amorphous InGaZnO4 generated with a cooling rate of 270 K/ps, In atom (bonded to 4 O; to 5 O without the defect; 2.70 Å from the defect) at an O vacancy holding one H (charge +1; as H on metal; the missing O was bonded to 1 In, 1 Ga and 2 Zn; nearest metals Ga at 1.9 Å, Zn at 2.4 Å, Zn at 2.5 Å, In at 2.8 Å and Ga at 3.3 Å) / HSE06 on r²SCAN geometries (remark: such values missed their lab check, which had only other elements; a learned potential made the glass) / quadrupole coupling C_Q of ¹¹⁵In -509 MHz